Computed values

Formula  Symmetry  Case  Theory  Remark  Result  measured
As2Sb2SeTe5  -  sheet  DFT-PBE  doubtful  CBM depth below vacuum 4.32 eV  -
Ga2AsSb  P-4m2  -  DFT-PBEsol  -  average DOS within approximately ±0.2 eV of the Fermi level 0.401 states/eV per atom  -
NaLi$_2$F$_3$  P2/m, #10  -  DFT (r2SCAN)  doubtful  harmonic average of the effective mass of holes over crystal directions 2.662 m₀  -
LaYSc$_2$O$_6$  P-3m1, #164  (10-10) in-plane biaxial strain of +3%  DFT (LDA)  -  harmonic average of the effective mass of holes over crystal directions 1.496 m₀  -
Fe3Ni2  C2/m  +2.4% biaxial strain in the (100) plane, other dimensions held  DFT-PBEsol  -  average DOS within approximately ±0.2 eV of the Fermi level 1.037 states/eV per atom; degree of spin polarisation around E$_F$ -61.07 %; largest atomic spin magnetic moment 2.587 μ_B; average in-plane normal stress (+ tensile, − compressive) 9.585 GPa  unstrained Fe0.6Ni0.4 (alloy, Fm-3m): ordered moment = 2.44 μB (polycrystal, for Fe, 298 K, disordered, neutron scattering)
HfTi$_2$SiO$_8$  Pm, #6  uniaxial [010] strain of +1.5%  DFT-PBE  -  calculated minimum direct band gap 1.797 eV  -
Mo$_2$Cr$_{21}$B$_6$  Fm-3m, #225  -  DFT-PBE  -  formation energy from the elements -0.14 eV per atom  -
GeBiSbTe4  -  sheet  HSE06@PBE  -  calculated electronic band gap 0.75 eV  -
Ba2HfS4  I4/mmm  +1.5% biaxial strain in the (100) plane  DFT-PBE  doubtful  minimum first-shell coordination distance d$_{min}$ of Ba 3.147 Å  -
Ge$_2$Si  I4/mmm, #139  -  GFN1-xTB (tight binding)  -  volume 21.1 A^3/atom  -
GeSiN2O  Cm  -3.6% biaxial strain in the (001) plane  AM05  -  volume 12.3 A^3/atom  -
Cd6S5Se  P3m1  -  DFT-PBEsol  -  harmonic average of the effective mass of holes over crystal directions 0.327 m₀; G$_{VRH}$ 17.23 GPa; Young's modulus (Voigt–Reuss–Hill average) 47.16 GPa; single-crystal elastic constant C11 84.90 GPa; single-crystal elastic constant C12 51.11 GPa  -